Calculations on a neutral Al vacancy (site 1 of 2) in Ni3Al4 (space group P-1) (35-atom cell, Al-rich) with DFT (LDA) (remark: doubtful: it includes the strain energy of another functional's geometry) yield an E_f of 2.90 eV.
Calculations on a neutral H interstitial in In2AlNAs2 (space group Imm2) (30-atom cell, from the pure elements) with DFT-r2SCAN yield an E_f of 0.10 eV.
Calculations on a neutral Al monovacancy in InAlPSb (space group R3m) (28-atom supercell, elemental reference states) with DFT-r2SCAN (remark: doubtful) yield an E_f of 3.26 eV.
Calculations on the neutral Sc self-interstitial in ScInO3 (space group R32) (40-atom supercell, elemental reference states) with PET-OMat-S (machine-learned potential) yield an E_f of 0.50 eV.